First-principles data

PBEsol run on InGa3P2As2 (Amm2, orthorhombic), tin dopant on an arsenic site (Sn_{As}), on 1 of 8 sublattice sites (remark: doubtful) finished: substitutional energy = 1.54 eV
HSE06 run on Co4Zn (I4/m), (101) surface, 8.9 Å film (remark: doubtful: the cells may be in different spin or electronic states, so their differences needn't come from the stated change) finished: vacuum work function = 4.07 eV
HSE06 run on MgMnIn4S8 (R3m), Sb substituting for S (next to 3 In and 1 Mg), 1 in 16 (remark: not the ground state; doubtful: the moment doesn't fit the electron count, so bands are partly filled on this k-mesh) finished: calculated gap between the highest occupied and lowest unoccupied levels = 0.000 eV, M_tot per cell = 10 μ_B, maximum spin magnetic moment on a single atom = 4.512 μ_B
r2SCAN run on Sc2GaAl2N5 (Imm2, orthorhombic), neutral missing gallium atom (v_{Ga}), relative to the pure elements, supercell of 50 atoms finished: formation energy = 7.21 eV
HSE06 run on TiW2NbO8, (010)-oriented film, ≈10-Å-thick layer with the outermost O substituted by S, indices in the ordered crystal's lattice basis finished: calculated electronic band gap = 0.00 eV
BEEF-vdW run on Sc10FeRu (P-1, triclinic) finished: formation energy = -0.13 eV/atom
r²SCAN+rVV10 run on Rb2ZrF6 (P-3m1, trigonal), chlorine dopant on a fluorine site (Cl_{F}), on 1 of 18 sublattice sites (remark: doubtful: it includes the strain energy of another functional's geometry) finished: substitutional energy = 2.42 eV
v2-sregTM run on Mg2WMoO6 (R3, rhombohedral), chlorine dopant on an oxygen site (Cl_{O}) (site 2 of 2), on 1 of 24 sublattice sites finished: near-Fermi-level density of states (DOS, window half-width ≈ 0.4 eV) = 0.248 states/eV per atom, spin polarization around the Fermi energy = -74.37 %, M_tot per cell = 6.995 μ_B, maximum spin magnetic moment on a single atom = 2.189 μ_B